{"formula": "Mg₃Ga₂Se₆", "sg": "R3, #146", "xc": "DFT-HSE06", "formation energy [eV/atom]": -1.06}